Crystal	Functional	Remark	Energy of the substitutional In above the most stable state of In there [eV]	Energy of the pair of substitutional In and a vacancy on Rh sites above the most stable state of In there [eV]
In diffusion along the Σ11 [1-10] symmetric tilt boundary with a (113) boundary plane in fcc Rh	RPBE	the same calculation in r2SCAN missed its lab check	0.00	0.88